TlSbO4 (Cmmm), (100) face, 3.4-Å-thick slab by TM → work function 6.17 eV
Y3AgZn2 (P4/mmm), (101) face, 10.1-Å-thick slab by DFT-LDA → work function 3.54 eV
ZrMoGe (Pnma), (010) face, 3.5-Å-thick slab by r²SCAN → work function 3.82 eV
MgZr2Rh (P4mm), (110) face, 9.1-Å-thick slab by v2-sregTM → work function 3.96 eV